DFT results

Task: estimate the r²SCAN result for CdCu2Sm2 (space group P4/mbm).
Answer: formation energy -0.29 eV/atom